DFT results

compound & symmetry & case & functional & mean outward shift of the defect site's first shell of neighbours [Å] & largest shift of a host atom [Å] \\
\hline
Ag5InF8 & I-4 & neutral Ag vacancy (4-fold site), 28-atom cell & DFT-r2SCAN & 0.013 & 0.375 \\